CuCdVO4 in Cmcm; r2SCANh; calculated band-gap energy: 2.04 eV
tetragonal BiGa2La5(001) surface in #140; RPBE; DFT-RPBE adsorption energy E_ad of molecularly adsorbed CO2: -2.38 eV
Ga5Pr3O12 garnet; r2SCAN meta-GGA; ρ_calc: 6.41 g/cm3; ΔE vs. competing phases: -16 meV/atom; vs experiment: density 6.4 g/cm³ (garnet)
tetragonal Mg2La3 in #139; optB86b-vdW; ρ_calc: 4.93 g/cm3; ΔE vs. competing phases: 19 meV/atom; density of states at the Fermi energy: 1.25 per eV per atom
orthorhombic InMgCuTe3 in #21; HSE06 hybrid DFT; calculated band-gap energy: 1.35 eV
La12Sb3AsO28 in C2/m; r2SCANh; calculated E_g^SOC: 4.42 eV; ρ_calc: 6.55 g/cm3; ΔE vs. competing phases: 25 meV/atom
monoclinic Pd5Te6 in #12; r2SCAN meta-GGA; total magnetic moment per atom: 0.00 μ_B/atom
L12 CuNi3; r2SCAN, quasi-harmonic to first order; average linear CTE at 300 K (r2SCAN): 12.1 ×10⁻⁶ K⁻¹; mean α_L (r²SCAN, 300–1000 K): 13.1 ×10⁻⁶ K⁻¹; r2SCAN-calculated mean Grüneisen constant at 300 K: 1.99; r2SCAN thermal pressure coefficient at 300 K: 7.25 MPa/K
Ag2VO2(AsO4) in P-1, (011) surface; r2SCAN meta-GGA; ionization potential (IP): 6.77 eV
orthorhombic GaV20Si4C7 in #35; r2SCAN meta-GGA; elastic shear modulus: 171 GPa; modulus of elasticity: 414 GPa
CuGeAsTe in R3m, neutral Ge vacancy, Ge-rich; r2SCAN meta-GGA; ΔE_f: 0.76 eV
CuAu-ordered Ga2SbAs in P-4m2, Si on Ga's site; a hydrogen-like model (on r2SCAN+rVV10's band mass) (remark: a hydrogen-like estimate); donor ionisation energy E_C − E_D calculated with HSE06: 0.00 eV; depth of the deepest CTL from the closest band edge (HSE06 hybrid functional): 0.00 eV
Ga2SrSi2O8 feldspar; r2SCAN meta-GGA; enthalpy of formation: -2.77 eV atom⁻¹
triclinic WRu3Ba12O28 in #2; HSE06 hybrid DFT; calculated band-gap energy: 0.63 eV
trigonal Ga2Cr3VC2 in #156, no spin; r2SCAN meta-GGA; enthalpy of formation: -0.15 eV atom⁻¹
tetragonal Fe2LaSi2(001) surface in #139; r2SCAN meta-GGA; WF: 1.93 eV